| formula | space group | system | method | remark | bulk modulus K [GPa] |
|---|---|---|---|---|---|
| Mg4Sb2N | I4/mmm | same cell size and shape as Mg4Bi2N | PET-OMat-S (machine-learned potential) | - | 49 |
| elpasolite Cs2KCrF6 | - | - | MACE-MPA-0 (machine-learned potential) | - | 26 |
| niobium iridium germanide (NbIrGe) | P-42m | - | r²SCAN | - | 188 |
| calcium manganese tungsten oxide (CaMnWO6) | P312 | - | MACE-MPA-0 (machine-learned potential) | - | 101 |
| MgZnSeTe | Cc | - | PET-OMAD-S (machine-learned potential) | - | 46 |
| La6Pt2Au intermetallic | P-31m | - | PET-OMat-S (machine-learned potential) | - | 39 |
| Ba2AlGeP | P2_1/m | same cell size and shape as Ba2AlSnP | GGA-PBEsol | - | 21 |
| Ca4AgPd3Zn2 intermetallic | C2 | - | PET-OMat-S (machine-learned potential) | - | 54 |
| Ca3Ag2Al | P4/mmm | - | HSE | - | 36 |
| indium copper antimonide (InCu2Sb) | P2_1/m | - | PET-OMat-S (machine-learned potential) | - | 62 |
| hafnium iron palladium phosphide (Hf2FePdP2) | P-4m2 | - | PET-OMat-S (machine-learned potential) | - | 150 |
| BaPdPO6 | P312 | - | SevenNet-0 (machine-learned potential) | - | 95 |
| tin mercury sulfide (SnHg5S6) | P2/m | - | PET-OMat-S (machine-learned potential) | - | 38 |
| Co5AgCu | I4mm | - | EAM (force field) | - | 146 |
| In2GaBP4 | I-42m | same cell size and shape as In2GaBAs4 | PET-OMAD-S (machine-learned potential) | - | 47 |
| PbBiPO6 | P312 | - | LDA | - | 114 |
| Li2CdIn intermetallic | Fm-3m | - | SevenNet-0 (machine-learned potential) | - | 28 |
| europium gold zinc germanide (EuAuZn2Ge) | I4mm | - | PET-OMat-S (machine-learned potential) | - | 66 |
| SrTl2Se2O8 | R-3m | - | HISS+SOC | - | 23 |
| BeNa2GeS4 | I-4 | - | PET-OMat-S (machine-learned potential) | - | 39 |
| ZrNbAl6 | Amm2 | - | PET-MAD-S 1.6 (machine-learned potential) | - | 105 |
| Ca2ScBiO6 | R-3 | - | MACE-MPA-0 (machine-learned potential) | - | 128 |
| Mg4Pt2Ag intermetallic | R-3m | - | PET-OMat-S (machine-learned potential) | - | 80 |
| TiMnRh2 intermetallic | P4/mmm | - | MACE-MPA-0 (machine-learned potential) | not the ground state | 192 |
| InAl3AsSb3 | Pmm2 | same cell size and shape as InAl3PSb3 | GGA-PBEsol | - | 62 |
| La3Mg5ScGa6 | F222 | - | MACE-MPA-0 (machine-learned potential) | - | 57 |
| Au3Ag intermetallic | I4/mmm | - | HSE | - | 130 |
| vanadium molybdenum manganese germanide (VMoMnGe) | F-43m | - | MACE-MPA-0 (machine-learned potential) | not the ground state | 155 |
| Bi3O4Cl | P4/mmm | - | r²SCAN | - | 72 |
| ScAuHg intermetallic | P4/mmm | - | GGA-PBEsol | - | 108 |
| Nb8Rh | Fmmm | - | r²SCAN | - | 189 |
| NbMnCoPt intermetallic | Pmmm | - | r²SCAN | doubtful | 189 |